First-principles data

Task: estimate the r²SCAN+rVV10 result for a nonpolar o-phase (Pbcn) ZrO2 (001) film with 5 layers of metal ions and vacuum on both sides (indexed on a 5.0 × 5.6 × 5.2 Å cell, bare) (remark: this method missed its lab check; the Pbcn crystal isn't quite a minimum).
Answer: change from the bulk in the spacing between cation layers 1 and 2 (counted from the face with the higher vacuum level) -12.2 %, change from the bulk in the spacing between cation layers 2 and 3 (counted from the face with the higher vacuum level) 6.4 %, change from the bulk in the spacing between cation layers 3 and 4 (counted from the face with the higher vacuum level) -6.1 % and change from the bulk in the spacing between cation layers 4 and 5 (counted from the face with the higher vacuum level) 2.0 %

Task: estimate the r²SCAN+rVV10 result for a slab model of the orthorhombic Pca21 HfO2 (001) surface (free-standing, 6 cation layers) (polar axis c, with 2 HF taken up on each face per 26 Å² cell, faces named by its polarization as cut) (remark: not checked against measurements; the film left that phase as it relaxed, and what it became depends on the search).
Answer: change from the bulk in the spacing between cation layers 1 and 2 (counted from the polarization's positive face) 10.7 %, change from the bulk in the spacing between cation layers 2 and 3 (counted from the polarization's positive face) -8.0 %, change from the bulk in the spacing between cation layers 3 and 4 (counted from the polarization's positive face) 11.8 %, change from the bulk in the spacing between cation layers 4 and 5 (counted from the polarization's positive face) -8.1 % and change from the bulk in the spacing between cation layers 5 and 6 (counted from the polarization's positive face) 10.9 %

Q: What does r²SCAN+rVV10 give for a free-standing (010) film of 6 cation layers cut from polar orthorhombic (Pca21) Hf0.5Zr0.5O2 (polar axis c, Hf and Zr in alternate planes, with 1 HCl taken up on each face per 27 Å² cell) (remark: not checked against measurements)?
A: The change from the bulk in the spacing between cation layers 1 and 2 (counted from the surface, mean of both faces) is -1.0 %, the change from the bulk in the spacing between cation layers 2 and 3 (counted from the surface, mean of both faces) is 0.2 % and the change from the bulk in the spacing between cation layers 3 and 4 (counted from the surface, mean of both faces) is -0.4 %.